Simulation summary

## WNb$_{6}$ (space group #12)
r²SCAN results
average distance from the W site to its 8 nearest neighbors: 2.802 Å